| compound | symmetry | theory | remark | result |
|---|---|---|---|---|
| HfTaO4 | P4/nmm | PBEsol | doubtful: the average over energy may be far from the value at the Fermi level itself, and can even change the other way | mean density of states in a window of roughly ±0.4 eV centred on EF 0.653 states/eV per atom |
| V8N | P42/mnm | PBEsol | - | mean density of states in a window of roughly ±0.4 eV centred on EF 1.029 states/eV per atom; G_Hill 71.03 GPa; Young's modulus (Voigt–Reuss–Hill average) 192.2 GPa; second-order elastic constant C11 309.6 GPa; second-order elastic constant C12 187.2 GPa; second-order elastic constant C13 154.1 GPa |